Simulation summary

[r2SCAN+U] PdCrF6 (space group P-1): ΔE_hull = 42 meV per atom, ρ = 4.72 g/cm3